First-principles data

crystal & symmetry & functional & result \\
\hline
tetragonal Pt1 Ta2 & I4/mcm, No. 140 & PET-OMat-S (machine-learned potential) & formation energy -0.43 eV/atom \\
orthorhombic Mg3 S2 Te3 Zn2 & Imm2, No. 44 & r2SCAN & shear modulus (Hill average) 18.64 GPa; Young's modulus (Hill average) 49.73 GPa; Poisson's ratio (Hill average) 0.334; longitudinal speed of sound in a polycrystal 4.334 km/s; transverse speed of sound in a polycrystal 2.165 km/s \\